Computed values

Formula  Space group  Functional  Result
Sc2CuAl3  Pmm2  DFT (r2SCAN)  average volume per atom 17.6 Å³ per atom
cubic C14H24Cl12MnN8Nb6  Fm-3m, no. 225  r²SCAN+rVV10  modulus of rigidity (G) 10.0 GPa; Young's modulus of elasticity 27.1 GPa; Poisson ratio (ν) 0.36; ρ 2.46 g/cc; K 31.3 GPa; universal anisotropy index (5G_V/G_R + K_V/K_R − 6) 2.4
monoclinic Sr2BiNiO6  P21/c, no. 14  r²SCAN+U  d_NN(Ni–O) 1.92 Å; d_NN(Bi–O) 2.06 Å; d_NN(Sr–O) 2.51 Å
cubic ScZrCoRu  F-43m, no. 216  DFT (r2SCAN)  Ru 4d electron count per atom (filled states) 7.5; occupied Ru 4d band center relative to the Fermi level -2.38 eV
tetragonal La2MgGe2  P4/mbm, no. 127  DFT (r2SCAN)  unscreened intraband plasma energy 2.27 eV; smallest eigenvalue of the unscreened plasma frequency tensor 2.13 eV; lowest plasmon energy 13.45 eV; solar absorptance at zero transmittance 52 %; luminous transmittance T_lum for a 10 nm thin film 21 %; hyperbolic spectral bandwidth Δ(ħω) 0.00 eV
orthorhombic SrIn4Ga  Cmcm, no. 63  DFT (r2SCAN)  E_f -0.28 eV atom⁻¹
rhombohedral Cr(OH)3  R-3, no. 148  r²SCAN+U  net magnetization 0.43 μB per atom
orthorhombic Ag2CuO2  Immm, no. 71  DFT (r2SCAN)  d_NN(Cu–O) 1.95 Å; d_NN(Ag–O) 2.24 Å
tetragonal K4IO5  I4, no. 79  DFT (r2SCAN)  net magnetization 0.00 μB per atom
orthorhombic NaRhUSe3  Cmcm, no. 63  DFT (r2SCAN)  average net Bader charge per Na atom 0.88 e; average net Bader charge per Rh atom -0.16 e; average net Bader charge per U atom 1.83 e; average net Bader charge per Se atom -0.85 e
orthorhombic AlVO4  Pnc2, no. 30  DFT (r2SCAN)  d_NN(V–O) 1.72 Å; d_NN(Al–O) 1.87 Å
trigonal KCaBiBr6  P-31c, no. 163  r²SCAN+rVV10  E_f -1.58 eV atom⁻¹